Calculated properties

With r2SCAN+D3(BJ), we obtain for MgHgSi$_2$S$_5$O (P1) (remark: doubtful: it includes the strain energy of another functional's geometry) a mixing enthalpy with respect to R3 MgHgSi$_2$O$_6$ and R3 MgHgSi$_2$S$_6$ of 92.67 meV/atom.